1. non-crystalline Ga-Zn oxide of metal composition Ga:Zn = 1:5, Zn atom (with a share of the trapped electrons; neighbours O at 1.99, 2.01 and 2.13 Å; nearest metal Zn at 2.48 Å; 1.72 Å from the defect) at an O vacancy holding one H (charge -1; as H on metal; the missing O was bonded to 4 Zn; nearest metals Zn at 1.6 Å, Zn at 1.7 Å, Zn at 1.7 Å, Zn at 2.2 Å and Zn at 3.5 Å): HSE06 ΔSCF on r2SCAN geometries (remark: not checked against measurements; a learned potential made the glass; metals trap two of the electrons, and in HSE06 such forms are almost never as stable as charge +1; without the cell's charged background, about 0.2 eV higher per unit of positive charge) EB(Zn 2p) − ⟨EB(Zn 2p, defect-free film)⟩ 0.15 eV
2. a-InGaZnO (In:Ga:Zn = 3:2:1), Zn atom (neighbours O at 1.93, 1.99, 2.01 and 2.06 Å; nearest metal Ga at 2.86 Å), quenched sample no. 4, free of defects: HSE06 ΔSCF on r2SCAN geometries (remark: not checked against measurements; a learned potential made the glass) EB(Zn 2p) − ⟨EB(Zn 2p, defect-free film)⟩ 0.15 eV
3. a-SiO₂/a-InGaZnO₄ stack (model 2), Zn atom (bonded to 4 O at 1.93 to 2.12 Å; 1.9 Å from the defect's centre; 2.1 Å into the amorphous InGaZnO4 from the interface) at N on O's site with added H (charge +5; spin moment 1 μB; 0.9 Å into the amorphous InGaZnO4 from the interface) in a stack: HSE06 ΔSCF (remark: atoms' shifts narrowly missed their lab check; one small model of the interface; the mean of any spin-split line; includes a wider rearrangement of the stack; an unsure alignment; atoms move off their sites) Zn 2p chemical shift from the average binding energy in the bulk-like region of the amorphous InGaZnO₄ in the absence of the defect 2.10 eV
4. a-InGaZnO (In:Ga:Zn = 1:1:2), Zn atom (neighbours O at 1.92, 1.94 and 2.07 Å; H at 1.62 Å; nearest metal Zn at 2.73 Å; 1.62 Å from the defect) at an O vacancy holding one H (charge -1; as H on metal; the missing O was bonded to 1 In, 1 Ga and 2 Zn; nearest metals In at 2.0 Å, Zn at 2.0 Å, Zn at 2.1 Å, Ga at 2.2 Å and Zn at 3.4 Å): HSE06 ΔSCF on r2SCAN geometries (remark: not checked against measurements; a learned potential made the glass; metals trap two of the electrons, and in HSE06 such forms are almost never as stable as charge +1; without the cell's charged background, about 0.2 eV higher per unit of positive charge) EB(Zn 2p) − ⟨EB(Zn 2p, defect-free film)⟩ 0.19 eV
5. non-crystalline In-Zn oxide of metal composition In:Zn = 1:3, Zn atom (neighbours O at 1.84, 1.86 and 1.95 Å; nearest metal Zn at 2.91 Å; 2.44 Å from the defect) at interstitial H (charge +1; as a hydroxyl; nearest metals Zn at 2.3 Å, Zn at 2.4 Å, In at 2.6 Å, In at 2.8 Å and In at 2.9 Å): HSE06 ΔSCF on r2SCAN geometries (remark: not checked against measurements; a learned potential made the glass; without the cell's charged background, about 0.2 eV higher per unit of positive charge) EB(Zn 2p) − ⟨EB(Zn 2p, defect-free film)⟩ 0.83 eV
6. a-InGaZnO (In:Ga:Zn = 3:1:1), Zn atom (neighbours O at 1.95, 1.97, 2.03 and 2.07 Å; nearest metal In at 3.10 Å), quenched sample no. 5, free of defects: HSE06 ΔSCF on r2SCAN geometries (remark: not checked against measurements; a learned potential made the glass) EB(Zn 2p) − ⟨EB(Zn 2p, defect-free film)⟩ 0.12 eV
7. amorphous In-Ga-Zn oxide (In:Ga:Zn = 1:1:4), random atom, defect-free: r2SCAN ΔSCF (remark: not checked against measurements; a learned potential made the glass) Zn 2p core-level binding energy shift relative to the Zn average in the defect-free film (minimum over 12 sites) -0.55 eV, maximum ΔEB(Zn 2p) over 12 sites, referenced to the mean for Zn in the defect-free film 0.43 eV, intersite spread in the chemical shift of the Zn 2p photoelectron binding energy (1σ, 12 sites) 0.25 eV, mean shift in Zn 2p core-electron binding energy (ΔCEBE) across the 9 sites whose first coordination shell is 4 O, measured from the Zn average in the defect-free film 0.01 eV, mean shift in Zn 2p core-electron binding energy (ΔCEBE) across the 3 sites whose first coordination shell is 5 O, measured from the Zn average in the defect-free film -0.02 eV
8. non-crystalline In-Zn oxide of metal composition In:Zn = 1:5, Zn atom (neighbours O at 1.93, 1.94 and 2.02 Å; H at 1.69 Å; nearest metal Zn at 2.70 Å; 1.69 Å from the defect) at an O vacancy holding one H (charge +1; as H on metal; the missing O was bonded to 1 In and 3 Zn; nearest metals Zn at 2.0 Å, Zn at 2.2 Å, In at 2.6 Å, Zn at 2.7 Å and Zn at 3.2 Å): r2SCAN ΔSCF (remark: not checked against measurements; a learned potential made the glass; without the cell's charged background, about 0.2 eV higher per unit of positive charge) EB(Zn 2p) − ⟨EB(Zn 2p, defect-free film)⟩ 0.09 eV